{"formula": "Zr2VTe4", "sg": "C2/m", "xc": "r²SCAN+rVV10", "abs(CQ) for V [MHz]": 1.14, "maximum vanadium nuclear quadrupole resonance (NQR) frequency [MHz]": 0.227}